With transition-state theory on rev-vdW-DF2//r2SCAN+rVV10, we obtain for the reaction O-GaEt2* + H2O → O-GaEt(OH)* + C2H6 (co-reactant's ligand exchange; following O-H* + GaEt3 → O-GaEt2* + C2H6; the grafted Ga is bonded to one O and one OH of the surface) on hydroxylated bixbyite In2O3(111), with 3.4 bridging OH per nm² (1.78 nm² cell) (remark: r2SCAN+rVV10 missed its lab check on barriers; a higher saddle may lie on the way; the barrier may be largely the molecule's release from another site) a lg(k/s⁻¹), adsorbed state → TS, at 400 °C of 4.8.
Calculations on the dissociation of adsorbed SiClCH2CHCH2 into adsorbed CH2CHCH2 and SiCl on Ni/Si-terminated NiSi(010) (lattice parameters b < a < c) with rev-vdW-DF2 (remark: this method missed its lab check) yield an activation barrier relative to the adsorbed reactant of 0.98 eV.
Calculations on the addition channel of the gas-phase WO2Cl2 + HF reaction leading to WO(OH)Cl2F with r2SCAN-D4//ωB97X-D3(BJ) (remark: not checked against measurements; part of the path wasn't followed, so the barrier may be higher) yield an enthalpy of activation at 298 K (singlet pathway, from separated reactants) of 11.7 kJ/mol.
Calculations on Ta at the coincidence interface of Ir(111) with Ta-terminated WC-type TaN(0001) (one solute per 1.02 nm² of interface, lattice-matched at 16:13 surface cells with a 13.9° twist, mismatch strain of 2.7% and 2.7% taken up by TaN) with r2SCAN meta-GGA (remark: this method missed its lab check; an idealized interface, with no sites tried inside the TaN; the host has moments that may be an artifact; the conductor would break within itself first) yield a free-surface minus interface segregation energy per solute atom (Rice-Wang, negative = embrittling), with the solute on the TaN fracture surface of 3.23 eV and a change in ideal work of separation per unit area on solute segregation, solute remaining on the TaN surface of 0.51 J/m2.
With r2SCAN+rVV10, we obtain for a C atom (in CH3In; bonded to 3 H and In) of the adsorbed product of the step O-H* + O-InMe2* → (O)2InMe* + CH4 (earlier: InMe3 binds at O-H and loses Me as CH4) on hydroxylated alpha-phase Al2O3 (0001) with 15.3 × 10¹⁴ bridging OH groups per cm² (adsorbed at an areal density of 0.73/nm²) (remark: the product may have lower forms) a d(C–H) of 1.09 Å, a d(C–In) of 2.14 Å and a vertical position with respect to the top non-H surface atom prior to adsorption of 3.2 Å.
With rev-vdW-DF2, we obtain for a bilayer of H-MoSeTe (Te-Mo-Se from the bottom) on H-MoSeTe (Se-Mo-Te from the bottom) sliding from AbA BcB to AbA CaC stacking (site order: bottom to top, uppercase = anion) (remark: not checked against measurements) a unit-cell parameter frozen at the single-layer value of 3.409 Å, a change in electrostatic potential difference across the slab (vacuum above minus vacuum below) of 66.1 mV, a 2D switchable OOP polarization (half the absolute change in dipole moment per area) of 0.293 pC/m, a 2D stiffness coefficient C11 of a single layer of 101.2 N/m and a 2D stiffness coefficient C12 of a single layer of 21.3 N/m.
Calculations on Ge on Hf's site near the interface of monoclinic HfO2(001) on amorphous SiO2 (0.5 Å into the monoclinic HfO2 from interface 2, at a site bonded to 7 O) with HSE06 hybrid DFT (remark: one site in one model; this method missed its lab check; includes rebonding) yield a mass-weighted displacement ΔQ between charge states 0 and -2 of 10.7 amu^½ Å.
With r2SCAN+rVV10//rev-vdW-DF2, we obtain for the reaction of adsorbed Ru(OH) with adsorbed H to give adsorbed Ru and adsorbed H2O on Al/Ru-terminated RuAl(110) (remark: the same calculation in rev-vdW-DF2 missed its lab check; the saddle is only one stage's, and another may be higher; DFT didn't follow the whole path; the slab's lower magnetic state isn't used) an E_TS − E_IS, with the reactants adsorbed separately as the initial state of 1.52 eV.
Calculations on a struck Te lattice atom in Sb2Te3 (tetradymite structure, primary knock-on with 3 Sb bonds, 140 atoms at 0 K, r2SCAN+rVV10 cell, initial momentum along [-0.48 1 -0.52 -0.01], 46° from the nearest bonded neighbour, 0.2 Å impact parameter on the Te atom 4.3 Å ahead) with r2SCAN molecular dynamics yield a peak kinetic energy of any non-PKA atom (6.91 eV recoil) of 0.9 eV, a peak kinetic energy of any non-PKA atom (8.29 eV recoil) of 1.6 eV, a peak kinetic energy of any non-PKA atom (9.95 eV recoil) of 2.6 eV, a peak kinetic energy of any non-PKA atom (11.9 eV recoil) of 3.8 eV, a peak kinetic energy of any non-PKA atom (13.1 eV recoil) of 4.6 eV and a peak kinetic energy of any non-PKA atom (14.3 eV recoil) of 5.5 eV.
With r2SCAN on r2SCAN+rVV10 geometries, we obtain for a surface P atom (bonded to 3 In, and to O of the adsorbate; 0.1 Å below the adsorbate-free surface's top heavy atom) beside reacted N2O (split into N2 (with no bond to the surface) and O (on P)) on bare, unpassivated (110) InP (adsorbed at an areal density of 0.68/nm²) (remark: other products may be lower) a ground-state q_Bader(P) of 0.58 e and a final-state partial charge on P from Bader analysis, including the charge of the core hole of 0.35 e.
Calculations on a free-standing (011) film of 8 cation layers cut from polar orthorhombic (Pca21) ZrO2 (polar axis c, with 1 × (Cl⁻ added on the positive face and H⁺ added on the negative face) per 38 Å² cell) with HSE06 on r2SCAN+rVV10 geometries (remark: not checked against measurements; the bare film is only metastable; sensitive to the arrangement of H) yield a Δ(E_vac − E_VBM) relative to the bare film (bulk VBM, mean of the two faces) of 1.27 eV.
With r2SCAN meta-GGA, we obtain for N on S's site next to W on Mo's site in 2H-MoS2 (space group P63/mmc) (2H polytype, at the measured lattice, charge 0, Cs symmetry, local vibrational mode: the 3rd highest of 3) a harmonic wavenumber shift Δν for ¹⁵N-for-¹⁴N substitution at the defect's nitrogen atom of -17.4 cm⁻¹.
With RPBE//r2SCAN+rVV10, we obtain for the reaction O-AlMe2* + MeNH2 → O-AlMe(NHMe)* + CH4 (co-reactant's ligand exchange; following O-H* + AlMe3 → O-AlMe2* + CH4; the grafted Al is bonded to one O and one OH of the surface) on α-cristobalite SiO2(101) slab with 4.9 single Si–OH groups per square nanometer of surface (1.63 nm² supercell) (remark: r2SCAN+rVV10 missed its lab check on barriers) an E_a (from the adsorbed state) of 1.06 eV, a saddle-point energy relative to the reactant asymptote of 0.22 eV and a backward activation energy from the adsorbed product complex of 0.43 eV.
With r2SCAN meta-GGA, we obtain for a Ga atom (with a share of the trapped electrons; neighbours O at 1.86, 1.90 and 1.91 Å; nearest metal Zn at 2.40 Å; 1.45 Å from the defect) at an O vacancy (charge 0; the missing O was bonded to 1 Ga and 3 Zn; nearest metals Ga at 1.4 Å, Zn at 1.7 Å, Zn at 2.0 Å, Zn at 2.3 Å and Zn at 3.4 Å) in amorphous Ga-Zn mixed oxide with a molar Ga-to-Zn ratio of 1:5 (remark: such values missed their lab check; a learned potential made the glass) a ⁷¹Ga quadrupole coupling C_Q (eQV_zz/h) of -13.1 MHz and an EFG asymmetry parameter η of 0.15.
Calculations on the decomposition of surface-bound CH2CHCH2 to surface-bound CH2CHCH and H on Si-terminated MnP-type RhSi(011) (b < a < c) bearing a Cl precoverage of 6.3 per nm² (surface cell area 1.58 nm²) with r2SCAN+rVV10//rev-vdW-DF2 (remark: the same calculation in rev-vdW-DF2 missed its lab check on clean surfaces' barriers; the barrier may be too low, as DFT didn't follow the whole path) yield an activation barrier relative to the adsorbed reactant of 1.03 eV, a transition-state energy relative to the separately adsorbed products of 1.32 eV and a ΔE_a,app (covered − clean), with gas-phase reference states of 0.75 eV.
Calculations on gaseous ZrHF (name: fluorohydridozirconium) with G0W0@ωB97X-D3(BJ)//ωB97X-D3(BJ) (remark: not checked against measurements) yield a BE of occupied level 7 (levels counted from the highest, degeneracies grouped) of 36.5 eV, a BE of occupied level 8 (levels counted from the highest, degeneracies grouped) of 37.8 eV and a BE of occupied level 9 (levels counted from the highest, degeneracies grouped) of 38.7 eV.
With G0W0@ωB97X-D3(BJ)//ωB97X-D3(BJ), we obtain for gaseous BCl(NH2) (name: amidochloroboron) (remark: not checked against measurements) a BE of occupied level 1 (levels counted from the highest, degeneracies grouped) of 8.5 eV, a BE of occupied level 2 (levels counted from the highest, degeneracies grouped) of 11.3 eV, a BE of occupied level 3 (levels counted from the highest, degeneracies grouped) of 12.1 eV, a BE of occupied level 4 (levels counted from the highest, degeneracies grouped) of 12.5 eV, a BE of occupied level 5 (levels counted from the highest, degeneracies grouped) of 13.0 eV and a BE of occupied level 6 (levels counted from the highest, degeneracies grouped) of 14.7 eV.
With optB88-vdW on rev-vdW-DF2 geometries, we obtain for an ordered monolayer of the alkyne C14H26 (R-C≡CH → RCC* + ½ H2, R = dodecyl) on bare Pt(111) (remark: not checked against measurements; a small difference, which magnifies errors) a ΔE per added molecule (3.75 → 4.28 molecules/nm², ΔE < 0 favorable) of -1.7 eV and a ΔE per added molecule (4.28 → 5.00 molecules/nm², ΔE < 0 favorable) of -2.7 eV.
With r2SCAN+rVV10, we obtain for the band of the antisymmetric deformation of CH3 bonded to N (mixed with the umbrella of CH3 bonded to N; the higher in wavenumber of 2 such; 2 modes per cell) at the reacting site before the step NMe2* → NMe* + CH3* (earlier: NMe2 is adsorbed alone) on bare Ru(0001) surface (cell area 1.0 nm²) (remark: such values missed their lab check in r2SCAN+rVV10) an intensity-weighted harmonic frequency ΣI_iω_i/ΣI_i of 1489 cm⁻¹ and a harmonic wavenumber with deuterium substituted for hydrogen of 1123 cm⁻¹.
With r2SCAN meta-GGA, we obtain for rutile GeO2 (P42/mnm) containing 7.5×10²⁰ cm⁻³ substitutional Ta on Ge sites (2.08% site fraction) (periodic neutral impurities, r2SCAN lattice of the undoped host, spin-orbit coupling neglected) (remark: not checked against measurements; dopant states pin the Fermi level, so the carrier count is an estimate) a Ta character of the CBM of 0.6 % and an exchange splitting of the conduction band minimum (minority minus majority spin) of 0.009 eV.
Calculations on *Al(C2H5)F2 → *Al(C2H5)F + *F on NiAl(100) (Al-terminated) with harmonic transition-state theory on rev-vdW-DF2 (remark: this method missed its lab check on barriers) yield a base-10 logarithm of the forward reaction rate constant in s⁻¹ at 200 °C of 8.5, a base-10 logarithm of the forward reaction rate constant in s⁻¹ at 300 °C of 9.3, a base-10 logarithm of the forward reaction rate constant in s⁻¹ at 400 °C of 9.9, a log10 k_b (s⁻¹ per site, unit coverages) at 300 °C of 9.2 and a base-10 logarithm of the reactive sticking coefficient at 300 °C of 0.0.
With r2SCAN meta-GGA, we obtain for O vacancy near the amorphous SiO2/amorphous InGaZnO4 interface (model 2) (within non-crystalline InGaZnO4, 0.5 Å from interface no. 2) (remark: one site in one model; a metastable level in HSE06; the glass itself may hold the carrier; the defect moves or rebonds away from this site; the same calculation in HSE06 missed its lab check) a (+1/0) charge transition level above the a-InGaZnO4 VBM of 0.37 eV.
With PBEsol ΔSCF on r2SCAN+rVV10 geometries, we obtain for a C atom (bonded to 3 H and Zn) of intact adsorbed ZnMe2 on hydroxyl-covered monoclinic HfO2(-111) with OH densities of 2.3 nm⁻² (terminal) and 2.3 nm⁻² (bridging) (adsorbed at an areal density of 0.76/nm²) (remark: its lab check passed, but had no case like this) a C 1s core ionization energy (relative to the vacuum level of the surface with no adsorbate, calibrated using one experimental peak) of 288.52 eV.
Calculations on 4H-SiC (P63mc) with Mg on 2.78% of the Si sites (1.3×10²¹ cm⁻³) (periodic array of neutral dopants, site beside 4 C (quasi-cubic), at the undoped r2SCAN lattice, site symmetry 3m, no spin-orbit coupling) with HSE06 on r2SCAN geometries (remark: not checked against measurements) yield a calculated band gap of the pristine host of 3.137 eV.
With RPBE//rev-vdW-DF2, we obtain for the reaction Mo((CH3)3CN)2(N(CH3)2)2(g) + 2 SiH2Cl2(g) → MoSi2(s) + 2 CH3C(CH2)CH3(g) + 2 CH3NCH2(g) + 2 H2(g) + N2(g) + 4 HCl(g) (remark: this method missed its lab check, putting depositions too far uphill) an electronic reaction energy ΔE_r of 4.06 eV, a free energy change of the reaction at 200 °C, 1 bar of each gas of -2.05 eV, a free energy change of the reaction at 300 °C, 1 bar of each gas of -3.15 eV and a free energy change of the reaction at 400 °C, 1 bar of each gas of -4.26 eV.
Calculations on the reaction Si-H* + PO(OMe)3 → Si-PO(OMe)2* + MeOH (ligand exchange on a hydrogen-ended surface) on (2×1) dimer reconstruction of silicon (100) bearing one chemisorbed hydrogen atom on each dimer atom (1.18 nm² supercell) with r2SCAN+rVV10 (remark: not checked against measurements) yield an E_a (from the adsorbed state) of 2.76 eV, a saddle-point energy relative to the reactant asymptote of 2.27 eV, a backward activation energy from the adsorbed product complex of 2.19 eV and an overall barrier E_b (biggest climb from any state to a downstream state, up to and including desorption) of 2.76 eV.
With HSE06 hybrid DFT, we obtain for H_i near the interface of In0.5Ga0.5P grown pseudomorphically on GaAs(001) (site 7.1 Å into the GaAs layer from interface 1, +1 charge state bonded to 1 As + 1 Ga, -1 charge state bonded to 1 Ga) (remark: one site in one model; shallow levels aren't counted) a stable charge state q at E_F = E_V (GaAs) of 1 e and a stable charge state at the CBM of GaAs of -1 e.
With RPBE on r2SCAN geometries, we obtain for Cd migration by the vacancy mechanism in Ag (space group Fm-3m) (on Ag's site, paired with a vacancy of Ag) (remark: the same calculation in r2SCAN missed its lab check on differences between solutes) an activation energy of diffusion with equilibrium vacancies of 1.11 eV and a diffusion activation energy at constant vacancy concentration of 0.47 eV.
With transition-state theory on rev-vdW-DF2//r2SCAN+rVV10, we obtain for the reaction PH2C(CH3)3(g) → PHC(CH3)3* + H* (dissociative adsorption) at the two atoms of one dimer (bare As and bare As) on bare GaAs(001)-β2(2×4) (one of the top dimers, in-plane cell area 2.55 nm²) (remark: r2SCAN+rVV10 missed its lab check on barriers; the adsorbed state is at another site) a lg(k/s⁻¹), adsorbed state → TS, at 400 °C of 1.0, a lg(k/s⁻¹), adsorbed state → TS, at 550 °C of 3.2 and a lg(k/s⁻¹), adsorbed state → TS, at 700 °C of 4.6.
With rev-vdW-DF2, we obtain for the reaction Rh(acac)(CO)2* + O* → Rh(acac)(CO)* + CO2* on Rh(211) precovered with 7.9 O per nm² (1.78 nm² cell, acac: acetylacetonate) (remark: this method missed its lab check on clean surfaces' barriers; the surface itself rearranges; the layer rearranges into a higher form than its reference, and a lower one may exist; the barrier may be too high, as the path starts above the reactants' lowest state; the barrier may be too low, as DFT didn't follow the whole path; DFT didn't follow the whole path) an E_TS − E_IS, with the reactants adsorbed separately as the initial state of 2.24 eV.
With DFT (PBEsol), we obtain for Na+Ga co-substituted ZnO in the zinc blende structure (cation site fractions: Na 16.7%, Ga 16.7%) (fully relaxed Zn32Na8Ga8O48 supercell, one special quasi-random structure) (remark: not checked against measurements) a relative energy with respect to the wurtzite phase of 0.8 meV per formula unit.
With DD-PBE0 on HSE06 geometries, we obtain for W replacing Al in w-AlN (charge +2, spin 1/2, about Cs symmetry, nucleus: N with 1 W at 1.94 Å and 3 Al at 1.94 to 1.95 Å, 1.94 Å from the atom with the most spin) a ¹⁴N Fermi contact hyperfine constant of -1.50 MHz, a nitrogen-14 anisotropic hyperfine parameter (A∥ − a)/2 of 3.55 MHz, a quadrupolar coupling constant C_Q for nitrogen-14 of -0.84 MHz and an atomic spin population (Voronoi partitioning) of 0.067 electrons.